First-principles data

LiCl, Cl migration by the vacancy mechanism, rock-salt, charge +1
functional: RPA+ on r2SCAN's orbitals
Em (shortest jump, 3.61 Å): 0.76 eV

CuScSb2S5 (Cmc21), F on S's site, site 4a at 0 0.15 0.43
functional: HSE
E(+1/−1) - E_VBM: 1.20 eV
E_CBM - E(+1/−1): 0.38 eV

alpha-CoC2O4·2H2O, (20-1) face, 2 H termination above O and CoC2O4, from the bulk band edges
functional: HSE
conduction band minimum below the vacuum level: 1.38 eV

tetragonal LuB2C2 (P4/mbm, no. 127), (100) face, half a layer of Lu termination above B
functional: r²SCAN
E_vac − EF: 2.54 eV